{"formula": "otherwise H-saturated Si(001)(2×1) containing rebonded SB steps", "case": "reaction NH3(g) → NH2* + H* (dissociative adsorption) at the two atoms of the upper terrace's last dimer (bare Si and bare Si), 4.73 nm² supercell", "xc": "HSE06-D3(BJ)//r²SCAN+rVV10", "remark": "r2SCAN+rVV10 missed its lab check on barriers", "activation energy from the adsorbed state [eV]": 0.78, "transition-state energy relative to the separated reactants [eV]": -0.47, "reverse reaction barrier [eV]": 1.78}
{"formula": "amorphous TiO₂ with 4.1×10¹⁴ OH/cm²", "case": "reaction O-H* + HfCl4 → O-HfCl3* + HCl, surface cell area 1.46 nm²", "xc": "HSE06-D3(BJ)//r²SCAN+rVV10", "remark": "r2SCAN+rVV10 missed its lab check on barriers; one patch of a glass that a learned potential made", "activation barrier from the adsorbed state [eV]": 0.67, "transition-state energy relative to the separated reactants [eV]": -1.67}
{"formula": "clean InP(110)", "case": "reaction AsH3(g) → AsH2* + H* (dissociative adsorption; AsH2 goes to the In atom and H to the P atom) at two bonded surface atoms (bare In and bare P), 1.47 nm² cell", "xc": "rev-vdW-DF2//r²SCAN+rVV10", "remark": "r2SCAN+rVV10 missed its lab check on barriers", "activation energy from the adsorbed state [eV]": 1.02, "transition-state energy relative to the separated reactants [eV]": 0.49, "reverse barrier height [eV]": 1.40}
{"formula": "hydroxylated rutile-phase SnO₂(110) bearing 4.7 terminal and 4.7 bridging OH groups per nm²", "case": "reaction OH* + MeSO3H → O3SMe* + H2O (surface group's replacement), 1.29 nm² supercell", "xc": "HSE06-D3(BJ)//r²SCAN+rVV10", "remark": "not checked against measurements; sensitive to the slab's thickness", "reaction barrier starting from an intermediate, E_act [eV]": 0.66, "transition-state energy relative to the separated reactants [eV]": -0.47, "backward barrier from the adsorbed products [eV]": 0.96, "overall energy barrier including desorption (largest rise from any state to a later one) [eV]": 0.66}
{"formula": "OH-covered amorphous SiO₂ (4.1 nm⁻²)", "case": "etch step (*O)2Si(OH)2 + HF(g) → (*O)2SiF(OH) + H2O(g) (HF replacing OH, with a neighbouring group of the surface as the proton's relay), Si site with initial Si–O bond lengths of 1.60, 1.63, 1.64 and 1.64 Å, cell area 1.45 nm²", "xc": "rev-vdW-DF2//r²SCAN+rVV10", "remark": "r2SCAN+rVV10 missed its lab check on barriers; one patch of a glass that a learned potential made; one site of one small amorphous model; the surface is metastable, as it has a lower form", "activation energy from the adsorbed state [eV]": 0.87, "transition-state energy relative to the separated reactants [eV]": 0.13, "backward barrier from the adsorbed product state [eV]": 0.33}
{"formula": "otherwise H-covered GaN(0001)", "case": "reaction OH* + H* → H2O(g) (recombinative desorption) at two neighbouring top atoms (Ga-OH and Ga-H), H on three top atoms in four, 1.05 nm² cell", "xc": "HSE06-D3(BJ)//r²SCAN+rVV10", "remark": "r2SCAN+rVV10 missed its lab check on barriers", "E_act [eV]": 1.71, "backward barrier from the adsorbed products [eV]": 0.09, "overall energy barrier including desorption (largest rise from any state to a later one) [eV]": 2.87}
{"formula": "H-passivated Si(001)-(2×1)", "case": "reaction PH3(g) + H* → PH2* + H2(g) (exchange with a surface group; the two bonds swap partners) at a surface Ge atom next to Ge, 2.36 nm² supercell", "xc": "rev-vdW-DF2//r²SCAN+rVV10", "remark": "not checked against measurements", "activation energy from the adsorbed state [eV]": 1.95, "transition-state energy relative to the separated reactants [eV]": 1.75, "backward barrier from the adsorbed products [eV]": 2.16, "overall energy barrier including desorption (largest rise from any state to a later one) [eV]": 1.95}
{"formula": "Al₂SiO₅ in non-crystalline form", "case": "reaction Si-O + HF → Si-F + H-O of one molecule with one Si-O bond, for one representative 1.63 Å Si–O bond, attacked Si coordinated by 4 O, leaving O by 2 Si, Si–O–Si angle 170°", "xc": "rev-vdW-DF2 on r²SCAN+rVV10 geometries", "remark": "barely checked against measurements; a learned potential made the glass; other bonds change too; probably about 0.2 eV too low, to judge by coupled cluster on molecules; the search is unsure in glasses with a metal; the highest of 2 saddles; includes the molecule's move from another atom, where it may react more easily", "activation energy relative to the molecule's lowest-energy state next to the bond [eV]": 1.33}
{"formula": "otherwise clean GaN(10-10), with one Al atom in the nearest like top site that isn't bonded to the site", "case": "reaction CH3* + H* → CH4(g) (recombinative desorption) at two bonded surface atoms (Ga-CH3 and N-H), 1.32 nm² supercell", "xc": "rev-vdW-DF2//r²SCAN+rVV10", "remark": "r2SCAN+rVV10 missed its lab check on barriers", "E_act [eV]": 2.34, "backward barrier from the adsorbed products [eV]": 1.03}
{"formula": "hydrogen-terminated 4H-SiC(0001) with one Si-H bond per top-layer Si atom", "case": "etch step (*C)3SiH + HCl(g) → (*C)2SiHCl + *CH (HCl breaking the Si-C back bond), cell area 0.98 nm²", "xc": "HSE06-D3(BJ)//r²SCAN+rVV10 with a ωB97M-V cluster correction", "remark": "r2SCAN+rVV10 missed its lab check on barriers; on the hexagonally stacked one of this polytype's two terraces", "activation energy from the adsorbed state [eV]": 2.87, "transition-state energy relative to the separated reactants [eV]": 2.75, "activation energy of the reverse reaction [eV]": 1.65, "overall activation barrier ΔE‡ (largest uphill difference between any state and a subsequent one) [eV]": 2.87}
{"formula": "amorphous Al₂O₃ with 7.2×10¹⁴ OH/cm²", "case": "reaction B2H6 → B2H6* (in which its B-H bond parts), surface cell area 1.11 nm²", "xc": "r²SCAN+rVV10", "remark": "this method missed its lab check on barriers; includes a surface proton's move; one patch of a glass that a learned potential made; the slab has a lower form", "activation barrier from the adsorbed state [eV]": 0.44}
{"formula": "hydroxylated monoclinic HfO₂(-111) with 2.3 terminal and 2.3 bridging OH/nm²", "case": "reaction O-H* + HfCp(NMe2)3 → O-Hf(C5H5)(NMe2)2* + HNMe2 (first ligand exchange), 1.31 nm² supercell", "xc": "RPBE//r²SCAN+rVV10", "remark": "r2SCAN+rVV10 missed its lab check on barriers; a barrierless path may exist; a higher saddle may lie on the way; a lower path may exist", "activation energy from the adsorbed state [eV]": 0.07, "transition-state energy relative to the separated reactants [eV]": 2.47}
{"formula": "bare TiN(100)", "case": "reaction benzaldehyde → C7H5O* + H* (by C-H scission, with the H going to the surface's N), 1.16 nm² cell", "xc": "r²SCAN+rVV10", "remark": "this method missed its lab check on barriers", "activation barrier from the adsorbed state [eV]": 2.15, "transition-state energy relative to the separated reactants [eV]": -0.20}
{"formula": "hydroxylated m-ZrO₂(-111) with 4.5 bridging OH/nm²", "case": "reaction O-H* + MoO2Cl2 → O-MoO2Cl* + HCl, surface cell area 1.33 nm²", "xc": "ωB97M-V//r²SCAN+rVV10", "remark": "r2SCAN+rVV10 missed its lab check on barriers; a higher saddle may lie on the way; includes a rearrangement of the surface; the saddle covers only part of the step", "activation barrier from the adsorbed state [eV]": 0.54}
{"formula": "HfF₄(100) slab", "case": "ligand transfer F* + Hhfac → hfac* + HF, which hands hfac to a top Hf atom (originally bonded to 6 F), 1.52 nm² supercell", "xc": "r²SCAN+rVV10", "remark": "this method missed its lab check on barriers", "activation energy from the adsorbed state [eV]": 0.60, "transition-state energy relative to the separated reactants [eV]": -0.98, "backward barrier from the adsorbed product state [eV]": 0.37, "overall barrier including desorption (largest rise from any state to a later one) [eV]": 0.83}
{"formula": "hydroxyl-covered β-Ga₂O₃(010) surface bearing 5.8 terminal and 5.8 bridging OH groups nm⁻²", "case": "reaction O-H* + InCl3 → O-InCl2* + HCl (first ligand exchange), 1.37 nm² supercell", "xc": "rev-vdW-DF2//r²SCAN+rVV10", "remark": "r2SCAN+rVV10 missed its lab check on barriers; no saddle was found", "activation energy from the adsorbed state [eV]": 2.06}